Fe2NiPt (P4/mmm); DFT-PBEsol; formation energy referenced to the P4/mmm phases of FePt and FeNi: -18.34 meV atom⁻¹